Simulation summary

Q: What does HSE06@PBE give for Ge3Si3N8 (C2)?
A: The computed band gap is 4.22 eV.

Task: estimate the HSE06@PBE result for a (100)-oriented SnSiO4 surface (P-42_1m) (t_film = 6.8 Å).
Answer: computed band gap 3.71 eV

Task: estimate the DFT (PBEsol) result for a film with its surfaces parallel to the (0001) planes of In-Al compound InAl3 (approximately 8 Å thick).
Answer: computed band gap 0.00 eV

Task: estimate the HSE06@PBE result for SnGe2S4O2 (P1).
Answer: computed band gap 2.48 eV